First-principles data

[r²SCAN] Ba2AcSbO6 in C2/m: energy separation between the two highest valence bands = 0.02 eV
[r²SCAN] CsBaInF6 in Imma: energy separation between the two highest valence bands = 0.14 eV
[r2SCAN+rVV10] C8H9ClO2 in Pnma: energy separation between the two highest valence bands = 0.00 eV
[r2SCAN+rVV10] ZnIn2Te2S2 in P1: energy separation between the two highest valence bands = 0.28 eV